Simulation summary

Formula	Symmetry	Functional	Remark	Result
HfCuGa₅	No. 123	r2SCAN	-	Cu NQCC (absolute value) 7.29 MHz; position of the highest-frequency peak in the copper NQR spectrum 3.65 MHz
La3BiO4Se3	Amm2	r2SCAN	elastically unstable	elastic stiffness constant C11 142 GPa; elastic stiffness constant C12 49.4 GPa; elastic stiffness constant C13 47.0 GPa; elastic stiffness constant C22 167 GPa; elastic stiffness constant C23 62.2 GPa; elastic stiffness constant C33 119 GPa
LiAgSb₂Se₄	No. 10	r2SCAN	-	heat of formation -0.45 eV per atom
MnSb₃	No. 62	r2SCAN	-	Mn 3d electron count per atom (filled states) 5.5; centre of gravity of the occupied Mn 3d states with respect to the Fermi energy -3.46 eV; Sb 5s electron count per atom (filled states) 1.8; centre of gravity of the occupied Sb 5s states with respect to the Fermi energy -9.53 eV; Sb 5p electron count per atom (filled states) 3.4; centre of gravity of the occupied Sb 5p states with respect to the Fermi energy -3.11 eV
Li₄Sr₂CaAs₄	No. 71	r2SCAN	-	NN As–As separation 2.52 Å; NN Li–Li separation 2.66 Å; nearest-neighbour Li–As distance 2.67 Å; nearest-neighbour Ca–As distance 3.07 Å; nearest-neighbour Li–Sr distance 3.14 Å
Ca₃LaMg₄	No. 123	r2SCAN	-	optical dielectric constant (real part, 633 nm) -7.8; ε2 at 633 nm 11
ScPd6Te	P4/mmm	r2SCAN	-	electronic density of states N(EF) with SO coupling 0.50 per eV per atom
GdBiTe₃	No. 160	r2SCAN+rVV10	-	atomic volume 34.9 A^3/atom
VSbS₂	No. 15	r2SCAN	-	G 19.7 GPa; E-modulus 53.9 GPa; ν 0.37; crystallographic density Dx 4.74 g/cm3; bulk modulus B 67.7 GPa; elastic anisotropy (universal index) 7.3
AcHAt₂	No. 160	HSE06	-	calculated bandgap 3.88 eV
Y₃Ru₂Zn₉	No. 71	r2SCAN	-	unscreened free-electron (Drude) plasma energy 3.47 eV; smallest principal Drude plasma energy ħω_p 2.41 eV; energy of the lowest plasmon mode 13.89 eV; plasmonic FOM (−Re ε/Im ε) at 633 nm 0.55; percentage of solar radiation absorbed by an opaque slab 35 %; light transmittance τv of a 10 nm layer 30 %
Pb₈Ti₈O₂₃	No. 6	r2SCAN+U	-	elastic stiffness constant C46 -21.1 GPa